| compound | symmetry | theory | result |
|---|---|---|---|
| PbErCuS3 | Cmcm | DFT (r2SCAN) | minimum Cu–S interatomic distance 2.31 Å; minimum Er–S interatomic distance 2.71 Å; minimum Pb–S interatomic distance 3.02 Å |
| NiPdCuZn | #216 | DFT (r2SCAN) | minimum Ni–Cu interatomic distance 2.53 Å; minimum Ni–Zn interatomic distance 2.53 Å; minimum Pd–Cu interatomic distance 2.53 Å |
| CaScCu2 | #123 | DFT (r2SCAN) | Cu–Cu nearest-neighbor distance 2.72 Å; minimum Sc–Cu interatomic distance 2.74 Å; minimum Ca–Cu interatomic distance 3.15 Å |
| Sr2CoRhO6 | #12 | r2SCAN+U | minimum Co–O interatomic distance 1.89 Å; minimum Rh–O interatomic distance 1.93 Å; minimum Sr–O interatomic distance 2.59 Å |
| Ra2PmRuO6 | #225 | DFT (r2SCAN) | minimum Ru–O interatomic distance 1.96 Å; minimum Pm–O interatomic distance 2.31 Å; minimum Ra–O interatomic distance 3.03 Å |
| Y5O4F7 | Aea2 | DFT (r2SCAN) | minimum Y–O interatomic distance 2.16 Å; minimum Y–F interatomic distance 2.23 Å |
| MgRuSn | #107 | DFT (r2SCAN) | minimum Ru–Sn interatomic distance 2.76 Å; minimum Mg–Ru interatomic distance 2.77 Å |
| Zn2Ga8Al3 | Cmmm | DFT (r2SCAN) | minimum Zn–Ga interatomic distance 2.54 Å; minimum Ga–Al interatomic distance 2.68 Å |